rhombohedral SnGe6Si (R3m), point defect V_{Ge}^{0} (site 6 of 6), 32 atoms/cell
functional: GGA-PBEsol
density of states within about 0.4 eV of the Fermi level: 0.188 states/eV per atom

monoclinic Hf4Ti2PdSb (Pm)
functional: r2SCAN-L
density of states within about 0.4 eV of the Fermi level: 1.039 states/eV per atom
energy of mixing from Ti6PdSb and Hf6PdSb in the Pm-3 structure: 16.65 meV/atom

D019 WIr3, point defect Pb_{W}, substituted fraction x = 1/6
functional: BLYP
density of states within about 0.4 eV of the Fermi level: 0.520 states/eV per atom

cubic TiV2 (Fd-3m), point defect Va_{Ti}^{0}, 24 atoms/cell
functional: GGA-PBEsol
density of states within about 0.4 eV of the Fermi level: 1.493 states/eV per atom

rhombohedral Ta4Mo3 (R-3m), point defect Ti_{Ta} (site 1 of 2), substituted fraction x = 1/16
functional: GGA-PBEsol
density of states within about 0.4 eV of the Fermi level: 0.823 states/eV per atom

hexagonal dihafnium sulfide (P6_3/mmc), point defect Pd_{Hf}, dopant: Pd, 6.25%
functional: DFT-LDA
density of states within about 0.4 eV of the Fermi level: 0.510 states/eV per atom

monoclinic Sr3Cu4Al2 (C2/m), point defect K_{Sr} (15-fold site), substituted fraction x = 1/9
functional: HSE
density of states within about 0.4 eV of the Fermi level: 0.422 states/eV per atom

hexagonal Ru5Pt (P-62m)
functional: r2SCAN+SOC
density of states within about 0.4 eV of the Fermi level: 0.902 states/eV per atom

rhombohedral Sr4MgIn3 (R-3m)
functional: GGA-PBEsol
density of states within about 0.4 eV of the Fermi level: 0.627 states/eV per atom
shear modulus (Hill average): 18.60 GPa
Young's modulus (Hill average): 45.97 GPa
elastic constant C11: 62.40 GPa
elastic constant C12: 16.11 GPa
elastic constant C13: 8.40 GPa

A15 Nb3In
functional: LAK
density of states within about 0.4 eV of the Fermi level: 1.290 states/eV per atom

orthorhombic ZnGaSnSb3 (Imm2), point defect Sb_{Sn}^{0}, 30 atoms/cell
functional: GGA-PBEsol
density of states within about 0.4 eV of the Fermi level: 0.139 states/eV per atom

trigonal Ni6BSi2 (P31m), point defect B_{Si}^{0}, 27 atoms/cell
functional: GGA-PBEsol
density of states within about 0.4 eV of the Fermi level: 0.534 states/eV per atom

tetragonal Co2AgZn9 (P4/mmm)
functional: r2SCAN+rVV10
density of states within about 0.4 eV of the Fermi level: 0.411 states/eV per atom

tetragonal La2VPt3Si4 (P-4m2), point defect Pt_{i}^{0}, 30 atoms/cell
functional: GGA-PBEsol
density of states within about 0.4 eV of the Fermi level: 0.519 states/eV per atom
spin polarisation near the Fermi level: 4.03 %
net spin moment of the cell: 0.959 μB
largest spin moment on one atom: 0.855 μB

orthorhombic Y3C (Immm)
functional: DFT-LDA
density of states within about 0.4 eV of the Fermi level: 1.196 states/eV per atom

monoclinic Ge2SiC (Pm), point defect In_{Si} (next to 3 C), substituted fraction x = 1/6
functional: DFT-LDA
density of states within about 0.4 eV of the Fermi level: 0.096 states/eV per atom